| Compound | Case | Functional | Remark | Elastic stiffness constant C44 [GPa] | Elastic stiffness constant C55 [GPa] | Elastic stiffness constant C66 [GPa] |
|---|---|---|---|---|---|---|
| vacancy-compensated Sm-doped Pca2₁ ZrO2, Sm on 6.25% of cation sites and vacancies on 1.56% of O sites | σ = 0, Zr30Sm2O63 SQS (one configuration), monodomain, direction 1 = longest axis, direction 3 = +P defined from the fluorite structure | DFT-HSE06 | not checked against measurements | 83 | 69 | 105 |
| vacancy-compensated Sr-doped Pca2₁ ZrO2, Sr on 6.25% of cation sites and vacancies on 3.12% of O sites | (111) thin film under -2% epitaxial strain, equal biaxial, one Zr30Sr2O62 SQS supercell, single-domain, Cartesian 1 along the longest lattice vector of the polar cell, 3 along +P with fluorite as the zero of polarization | r²SCAN+rVV10 | not checked against measurements | 77 | 73 | 92 |
| vacancy-compensated Y-doped Pca2₁ Hf0.5Zr0.5O2, Y on 18.8% of cation sites and vacancies on 4.69% of O sites | σ = 0, Hf13Zr13Y6O61 SQS (one configuration), monodomain, direction 1 = longest axis, direction 3 = +P defined from the fluorite structure | DFT-HSE06 | not checked against measurements; the polar phase is strongly distorted; a more distorted form of the stress-free polar phase is lower | 70 | 59 | 85 |
| polar orthorhombic (Pca21) HfO2 with Al on 12.5% of the cation sites, Ce on 6.25% of the cation sites and compensating vacancies on 3.12% of the O sites | stress-free, one quasi-random Hf26Al4Ce2O62 cell, single domain, axis 1 the long one and 3 along the polarization as counted from fluorite | DFT (LDA) | not checked against measurements | 78 | 51 | 95 |
| cation-codoped polar orthorhombic ZrO2 containing Sr (3.12% of cation sites) and Mo (3.12% of cation sites) | σ = 0, Zr30SrMoO64 SQS (one configuration), monodomain, direction 1 = longest axis, direction 3 = +P defined from the fluorite structure | DFT-r2SCAN | not checked against measurements | 80 | 67 | 108 |
| polar orthorhombic (Pca21) HfO2 with Y on 6.25% of the cation sites and compensating vacancies on 1.56% of the O sites | (111) film at 0% biaxial strain, one quasi-random Hf30Y2O63 cell, single domain, axis 1 the long one and 3 along the polarization as counted from fluorite | DFT-PBEsol | not checked against measurements | 85 | 80 | 118 |
| vacancy-compensated Mg-doped Pca2₁ ZrO2, Mg on 9.38% of cation sites and vacancies on 4.69% of O sites | σ = 0, Zr29Mg3O61 SQS (one configuration), monodomain, direction 1 = longest axis, direction 3 = +P defined from the fluorite structure | DFT-HSE06 | not checked against measurements; a more distorted form of the stress-free polar phase is lower | 64 | 62 | 79 |
| vacancy-compensated Gd-doped Pca2₁ Hf0.5Zr0.5O2, Gd on 6.25% of cation sites and vacancies on 1.56% of O sites | (111) thin film under +3% epitaxial strain, equal biaxial, one Hf15Zr15Gd2O63 SQS supercell, single-domain, Cartesian 1 along the longest lattice vector of the polar cell, 3 along +P with fluorite as the zero of polarization | DFT (LDA) | not checked against measurements | 73 | 44 | 79 |
| vacancy-compensated Ni-doped Pca2₁ ZrO2, Ni on 9.38% of cation sites and vacancies on 4.69% of O sites | σ = 0, Zr29Ni3O61 SQS (one configuration), monodomain, direction 1 = longest axis, direction 3 = +P defined from the fluorite structure | DFT-r2SCAN | not checked against measurements | 57 | 59 | 75 |
| lanthanum- and yttrium-doped Pca2_1 Hf0.5Zr0.5O2 with the two dopants on 3.12% and 3.12% of the cation sites respectively and 1.56% of the O sites vacant for charge compensation | σ = 0, Hf15Zr15LaYO63 SQS (one configuration), monodomain, direction 1 = longest axis, direction 3 = +P defined from the fluorite structure | DFT-r2SCAN | not checked against measurements | 86 | 80 | 114 |
| vacancy-compensated Y-doped Pca2₁ Hf0.5Zr0.5O2, Y on 6.25% of cation sites and vacancies on 1.56% of O sites | (001) thin film under +2% epitaxial strain, equal biaxial, one Hf15Zr15Y2O63 SQS supercell, single-domain, Cartesian 1 along the longest lattice vector of the polar cell, 3 along +P with fluorite as the zero of polarization | DFT-r2SCAN | not checked against measurements | 79 | 54 | 90 |
| polar Pca2₁ orthorhombic HfO2 | (111) film with ε_xx = ε_yy = -1% in the film plane, monodomain, index 1 for the long axis, index 3 for the polarization direction relative to fluorite | r²SCAN+rVV10 | not checked against measurements | 102 | 106 | 149 |
| polar orthorhombic (Pca21) Hf0.5Zr0.5O2 with uncompensated vacancies on 1.56% of the O sites | (111) film at -2% biaxial strain, one quasi-random Hf16Zr16O63 cell, single domain, axis 1 the long one and 3 along the polarization as counted from fluorite | DFT-PBEsol | not checked against measurements | 88 | 97 | 135 |
| polar orthorhombic (Pca21) HfO2 with Ba on 9.38% of the cation sites and compensating vacancies on 4.69% of the O sites | stress-free, one quasi-random Hf29Ba3O61 cell, single domain, axis 1 the long one and 3 along the polarization as counted from fluorite | DFT (LDA) | not checked against measurements; a more distorted form of the stress-free polar phase is lower | 81 | 79 | 105 |
| vacancy-compensated La-doped Pca2₁ HfO2, La on 6.25% of cation sites and vacancies on 1.56% of O sites | (001) thin film under +1% epitaxial strain, equal biaxial, one Hf30La2O63 SQS supercell, single-domain, Cartesian 1 along the longest lattice vector of the polar cell, 3 along +P with fluorite as the zero of polarization | DFT (LDA) | not checked against measurements | 89 | 82 | 114 |
| polar orthorhombic (Pca21) ZrO2 with Ge on 3.12% of the cation sites and uncompensated vacancies on 3.12% of the O sites | stress-free, one quasi-random Zr31GeO62 cell, single domain, axis 1 the long one and 3 along the polarization as counted from fluorite | r²SCAN+rVV10 | not checked against measurements | 82 | 82 | 111 |